non-crystalline InGaZnO₄ formed by cooling at 270 kelvin per picosecond, In atom (bonded to 5 O; 2.72 Å from the defect) at interstitial H (charge +1; as a hydroxyl; nearest metals Ga at 2.5 Å, In at 2.7 Å, Zn at 3.0 Å, In at 3.2 Å and Ga at 3.6 Å); r²SCAN (remark: such values missed their lab check, which had only other elements; a learned potential made the glass); ¹¹⁵In NQCC (C_Q) -220 MHz; quadrupolar asymmetry parameter η_Q 0.69